Computed values

CoSn electrode on HfSiO4 | r2SCAN with HSE06 band edges (remark: a learned potential made the glass; doubtful) | p-SBH 4.228 eV
Ag(100)/IrAs3(100) Schottky contact | r2SCAN+rVV10 with HSE06 band edges (remark: this method failed a lab check: a barrier's change between two metals on one substrate) | n-SBH 1.00 eV | p-SBH -0.27 eV
crystalline Nb3TaC4 electrode on HfO2, with 7 interfacial O atoms per nm² | DFT (r2SCAN) (remark: a learned potential made the glass) | vacuum work function of the separated metal slab 5.369 eV
In0.125Al0.25Ga0.625As0.25P0.25Sb0.5–Hg0.25Zn0.375Mg0.375S0.4375Se0.5625 heterointerface, pseudomorphic on InP(110) | HSE06 + spin-orbit coupling | VBO (In0.125Al0.25Ga0.625As0.25P0.25Sb0.5 − Hg0.25Zn0.375Mg0.375S0.4375Se0.5625) 1.285 eV | calculated bandgap of In0.125Al0.25Ga0.625As0.25P0.25Sb0.5 1.158 eV | calculated bandgap of Hg0.25Zn0.375Mg0.375S0.4375Se0.5625 1.880 eV
V3Ge on top of GaN(000-1) | r2SCAN with HSE06 band edges (remark: this method failed its lab check) | n-SBH 0.89 eV | p-SBH 2.27 eV
HfGe on top of 4H-SiC(0001) | DFT (r2SCAN) | interface energy 1.90 J/m2
HfPt3 on top of 6H-SiC(000-1) | DFT (r2SCAN) | interface energy 1.50 J/m2
P in place of Ge at the interface of PdGe(001) on Ge(111), 1.2×10¹⁴ per cm² | DFT (r2SCAN) (remark: the Fermi level reaches a band edge; an idealized interface; this method failed its lab check) | n-SBH shift relative to the undoped interface 0.09 eV